DFT results

## surface reaction N2* → 2 N* over the Al-terminated (10-11) plane of Ni2Al3
rev-vdW-DF2 results
remark: not checked against measurements
reaction energy (each species adsorbed separately): -2.98 eV

## reaction Si2H6* + Br* → SiH3SiH2* + HBr* on Si-terminated tetragonal MoSi2(112) precovered with 6.5 Br per nm², 1.24 nm² cell
RPBE//rev-vdW-DF2 results
remark: not checked against measurements; the surface itself rearranges; the layer rearranges into a higher form than its reference, and a lower one may exist; the layer has a lower arrangement that the search missed
reaction energy (each species adsorbed separately): 0.98 eV

## otherwise clean GaSb(110), reaction H* + H* → H2(g) (recombinative desorption) at two bonded surface atoms (Ga-H and Sb-H), 1.58 nm² cell
HSE06-D3(BJ)//r2SCAN+rVV10 results
remark: not checked against measurements
reaction energy (to the separated products): 0.04 eV
reaction energy (to the adsorbed products, before desorption): -0.07 eV
desorption energy of the gaseous product: 0.11 eV

## AlH(CH3)2Cl_ads + Cu_ads → AlH(CH3)Cl_ads + Cu(CH3)_ads on the η2-CuAl(001) surface (axes b < c < a) terminated by both Al and Cu
RPBE//rev-vdW-DF2 results
remark: this method puts whole depositions too far uphill
reaction energy (each species adsorbed separately): -0.32 eV

## HCHO* → CH2* + O* on the N-terminated ε-TaN(10-11) surface
optB88-vdW//rev-vdW-DF2 results
remark: not checked against measurements
reaction energy (each species adsorbed separately): -1.46 eV

## reaction Hf(CH3)2Cp2* → Hf(CH3)2(Cp)* + (Cp)* on Si-terminated HfSi(210) (axes b < c < a)
rev-vdW-DF2 results
remark: this method puts whole depositions too far uphill
reaction energy (each species adsorbed separately): -1.24 eV

## the reaction CH3CCHCCH* → CH2CCHCCH* + H* on Al-terminated NiAl(100)
optB88-vdW//rev-vdW-DF2 results
remark: not checked against measurements
reaction energy (each species adsorbed separately): -0.03 eV

## H stripping from SiH3N(C(CH3)(NCH(CH3)2))(CH(CH3)2)* to SiH2N(C(CH3)(NCH(CH3)2))(CH(CH3)2)* + H* on NiSi(010) with Ni/Si termination (axes b < a < c)
rev-vdW-DF2 results
remark: not checked against measurements; a lower, chelated state may have been missed
reaction energy (each species adsorbed separately): -0.75 eV

## GaF3(01-12) (5-fold-coordinated site), ligand transfer F* + Ga(CH3)3 → CH3* + GaF(CH3)2, which hands CH3 to a top Ga atom (originally bonded to 5 F), 2.01 nm² cell
ωB97M-V//r2SCAN+rVV10 results
remark: not checked against measurements
reaction energy (from the separated reactants to the separated products): 0.19 eV
reaction energy (from the separated reactants to the adsorbed products, before desorption): -2.02 eV
desorption energy of the gaseous product: 2.22 eV

## amorphous SiOCN with 11 at.% H (Si40O40N18C10H14 model), reaction Si-O + HBr → Si-Br + H-O of one molecule with one Si-O bond, at one 1.63 Å bond picked for a low transition state, with the attacked Si bonded to 4 O, and the leaving O to 2 Si at an angle of 156° to the bond
PBE0-D3(BJ) on r2SCAN+rVV10 geometries results
remark: the same calculation in r2SCAN+rVV10 missed its lab check on reaction energies; the glass is a bond-switching model
reaction energy (from the free gas and the empty glass, negative if favourable): -0.07 eV

## amorphous MgAl2O4, reaction Al-O + HF → Al-F + H-O of one molecule with one Al-O bond, at one 1.73 Å bond picked as typical, with the attacked Al bonded to 4 O, and the leaving O to 2 Al and 2 Mg at angles of 118°, 127° and 130° to the bond
PBE0-D3(BJ) on r2SCAN+rVV10 geometries results
remark: the same calculation in r2SCAN+rVV10 missed its lab check on reaction energies; a learned potential made the glass; other bonds change too; the search is unsure in glasses with a metal; the molecule falls apart with no barrier; the attacked bond doesn't fully break
reaction energy (from the free gas and the empty glass, negative if favourable): -0.46 eV

## the reaction C2H5* + O* → C2H4* + OH* on Ir(100)
rev-vdW-DF2 results
remark: not checked against measurements
reaction energy (each species adsorbed separately): -0.62 eV

## amorphous La2Si2O7, reaction Si-O + NH3 → Si-NH2 + H-O of one molecule with one Si-O bond, at one 1.71 Å bond picked as typical, with the attacked Si bonded to 4 O, and the leaving O to 2 Si and 1 La at angles of 88° and 127° to the bond
rev-vdW-DF2 on r2SCAN+rVV10 geometries results
remark: the same calculation in r2SCAN+rVV10 missed its lab check on reaction energies; a learned potential made the glass; other bonds change too; the search is unsure in glasses with a metal; includes a lasting rearrangement of the glass
reaction energy (from the free gas and the empty glass, negative if favourable): 1.16 eV

## Mo–ring bond cleavage on Si-terminated Mo5Si3(110) (Mo(cyclo[CCHCHCHCH])* → Mo* + cyclo[CCHCHCHCH]*)
RPBE//rev-vdW-DF2 results
remark: this method puts whole depositions too far uphill
reaction energy (each species adsorbed separately): 1.47 eV

## clean AlAs(001)-c(4×4)β, reaction SiH4(g) → SiH3* + H* (dissociative adsorption) at the two atoms of one dimer (bare As and bare As), the dimer is the middle one of its block, 1.28 nm² cell
rev-vdW-DF2//r2SCAN+rVV10 results
remark: not checked against measurements; other bonds change too
reaction energy (from the separated reactants to the product): 0.70 eV

## amorphous SiO2 with an OH coverage of 4.1 nm⁻², etch step (*O)3Si(OH) + HF(g) + NH3(g) → (*O)2SiF(OH) + *OH + NH3(g) (HF breaking the Si-O back bond, with NH3 as the proton's relay), at a site where one Si atom starts bonded to O at 1.59, O at 1.61, O at 1.64, O at 1.65 Å, 1.45 nm² cell
rev-vdW-DF2//r2SCAN+rVV10 results
remark: not checked against measurements; one patch of a glass that a learned potential made; one site of one small amorphous model; the surface is metastable, as it has a lower form
reaction energy (from the separated reactants to the separated products): -1.23 eV
reaction energy (from the separated reactants to the separated products, at the best site found): -1.34 eV
reaction energy (from the separated reactants to the adsorbed products, before desorption): -2.11 eV
desorption energy of the gaseous product: 0.87 eV